Crystal, Space group, Case, Functional, Result, expt.
BaBi₂Mg₂, P3̄m1, substitutional iron on the magnesium site, r2SCAN+rVV10 with HSE06 band edges, zero-phonon energy for hole capture at a centre of charge -1 0.87 eV; Franck-Condon shift dFC for capture of a hole by a center of charge -1 0.15 eV; mean phonon energy Eph for capture of a hole by the -1 charge state 18 meV; Huang–Rhys factor (lower bound) for hole capture in the -1 charge state 8.7; classical hole capture barrier (q = -1) 0.82 eV; photoluminescence peak energy for radiative recombination of a valence-band hole with the defect in charge state -1 0.71 eV, -
B1 MgO, -, substitutional lithium on the magnesium site, HSE, (0/+) thermodynamic transition level above the valence band edge 0.03 eV; (0/+) thermodynamic transition level below the conduction band edge 6.51 eV; (-/0) thermodynamic transition level above the valence band edge 0.38 eV; (-/0) thermodynamic transition level below the conduction band edge 6.16 eV, "MgO (Fm-3m): defect level above the valence band = 0.6 eV (for Li, acceptor on Mg site, hole release energy), defect level above the valence band = 0.69 eV (single crystal, for Li, acceptor, Li on Mg site, [Li]0 to [Li]- + hole, thermal activation energy of relaxation, thermally stimulated depolarization)"